Simulation summary

WC run on cubic lead titanate finished: hole conductivity effective mass (directional harmonic mean) = 0.412 m_0
GGA-PBEsol run on monoclinic lithium niobate (LiNbO3) (space group C2/m), -0.5% biaxial strain in the (001) plane (remark: doubtful) finished: hole conductivity effective mass (directional harmonic mean) = 1.462 m_0
GLLB-SC run on molybdenum disulfide (MoS2), two-dimensional (2D) nanosheet, +1.2% biaxial strain in its plane finished: hole conductivity effective mass (directional harmonic mean) = 1.918 m_0
GGA-PBE run on zircon-type ScPO4 (space group I41/amd) (remark: doubtful) finished: hole conductivity effective mass (directional harmonic mean) = 2.465 m_0
optB88-vdW run on trigonal Mo4SSe7 (space group P3m1), +1.6% biaxial strain in the (0001) plane finished: hole conductivity effective mass (directional harmonic mean) = 0.922 m_0
r²SCAN run on rhombohedral Li2VNbO6 (space group R-3) (remark: doubtful) finished: hole conductivity effective mass (directional harmonic mean) = 2.045 m_0
RPBE+D3 run on rhombohedral CdZnGe2O6 (space group R3) (remark: doubtful) finished: hole conductivity effective mass (directional harmonic mean) = 2.609 m_0
PW91 run on rhombohedral Sn3PtS7Se (space group R3m), +1% uniaxial strain along [0001] finished: hole conductivity effective mass (directional harmonic mean) = 0.940 m_0